Calculated properties

Formula	Method	Remark	Push-out rate per path for descending the step at 25 °C [s⁻¹]	Push-out rate per path for descending the step at 100 °C [s⁻¹]	Push-out rate per path for descending the step at 250 °C [s⁻¹]	Push-out rate per path for descending the step at 400 °C [s⁻¹]
a single Rh adatom at a B step (with a triangular microfacet), with Sb in every second site of its edge, of Rh(111)	transition-state theory on RPBE with PBEsol's prefactor	the same calculation in r2SCAN+rVV10 missed its lab check on barriers; the adatom is metastable, as it's lower once it enters or rearranges the surface; the added element's arrangement is assumed; the prefactor is assumed, and may be tenfold off	1.9e+07	2e+08	2.8e+09	1.2e+10
isolated Cu adatom at an Mg-alloyed close-packed step edge on Cu(100) (Mg in alternate edge sites)	transition-state theory on PBEsol with r2SCAN+rVV10's prefactor	the same calculation in r2SCAN+rVV10 missed its lab check on barriers; the adatom is metastable, as it's lower once it enters or rearranges the surface; the added element's arrangement is assumed; the prefactor is assumed, and may be tenfold off	1.2e+09	5.9e+09	3.7e+10	1e+11